DFT results

bare Mo(110) versus methylated amorphous SiO2 (a model of SiOCH), with 2.8 Si-CH3 and 1.4 OH per nm², initial uptake of tricarbonyl(2,3-dimethylbutadiene)ruthenium with no inhibitor, precursor gas at 10 Pa
functional: transition-state theory on r²SCAN+rVV10 (no better than guessing on published processes)
remark: this method missed its lab check on sticking probabilities; first steps on ideal surfaces, not a film's selectivity; one patch of a glass that a learned potential made; the limits are for a further step that takes 1 s or no time; the slab may have a lower form; this approach missed its lab check on selectivity; uptake on Mo(110) may be too high; uptake on SiOCH may be too low
log10 uptake-rate ratio, Mo(110) over SiOCH, at 250 °C (lower bound): 12.0
log10 uptake-rate ratio, Mo(110) over SiOCH, at 350 °C (lower bound): 11.1
upper limit of log10(R_Mo(110)/R_SiOCH) for uptake at 250 °C: 13.6
upper limit of log10(R_Mo(110)/R_SiOCH) for uptake at 350 °C: 13.7